First-principles data

According to rev-vdW-DF2, the decomposition of CoH(PF$_{3}$)$_{4}$* to Co(PF$_{3}$)$_{4}$* + H* over Co/Si-terminated CoSi(100) in the presence of preadsorbed atomic iodine (3.8 atoms/nm²) (surface cell area 1.56 nm²) (remark: the search may have missed a lower arrangement of the layer) has a r(Co···H) of the scissile bond in the transition structure of 2.17 Å, an imaginary frequency of the transition state (magnitude, rigid slab) of 384 1/cm, a transition-state net Bader charge of the adsorbate of -0.70 e and a ZPE difference between transition state and initial state of -0.13 eV.